Crystal	Space group	Method	Volume [Å³/atom]
Mg2Cd5FeSn4O16	P1	r²SCAN+U	13.1